Simulation summary

(11-20)-oriented intermetallic Ag5Al surface in P-3m1, 8.7 Å film by r²SCAN+SOC (remark: doubtful: it includes the strain energy of another functional's geometry) -> surface energy σ 1.08 J/m²